DFT results

h-BN (P63/mmc), B on N's site next to B on N's site, at the measured lattice, charge +1, spin 1/2, about Cs symmetry, nucleus: B with 1 N at 1.33 Å and 2 B at 1.56 to 1.57 Å, 1.56 Å from the atom with the most spin by PBEsol on HSE06 geometries -> isotropic ¹¹B hyperfine coupling constant -6.47 MHz, axial part b of the boron-11 hyperfine tensor (where A∥ = a + 2b) 4.59 MHz, nuclear quadrupole coupling constant of ¹¹B -3.70 MHz, Voronoi spin population of the atom 0.098 electrons
HfSiO4 (I41/amd), B on Si's site next to Si on Hf's site, charge 0, spin 1/2, about C1 symmetry, nucleus: B with 3 O at 1.38 to 1.39 Å, part of the defect, 3.07 Å from the atom with the most spin by r2SCAN on HSE06 geometries (remark: a lower, rearranged state exists; in a test radical the isotropic part was over 25% off the all-electron value) -> isotropic ¹¹B hyperfine coupling constant -0.11 MHz, axial part b of the boron-11 hyperfine tensor (where A∥ = a + 2b) 0.66 MHz
MgO (Fm-3m), B on Mg's site next to interstitial H, charge +1, spin 1/2, about Cs symmetry, nucleus: B with 3 O at 1.47 to 1.51 Å, 1 H at 1.56 Å and 3 Mg at 2.49 to 2.52 Å, part of the defect and with the most spin by r2SCAN on HSE06 geometries (remark: this charge is never the stable one; in a test radical the isotropic part was over 25% off the all-electron value) -> isotropic ¹¹B hyperfine coupling constant 369 MHz, axial part b of the boron-11 hyperfine tensor (where A∥ = a + 2b) 32.9 MHz
wurtzite gallium nitride, Fe-on-Ga substitution next to a B-on-Ga substitution, charge -1, spin 2, about C1 symmetry, nucleus: B with 4 N at 1.59 to 1.70 Å, part of the defect, 3.13 Å from the atom with the most spin by r2SCAN on HSE06 geometries (remark: in a test radical the isotropic part was over 25% off the all-electron value) -> isotropic ¹¹B hyperfine coupling constant 0.20 MHz, axial part b of the boron-11 hyperfine tensor (where A∥ = a + 2b) 0.76 MHz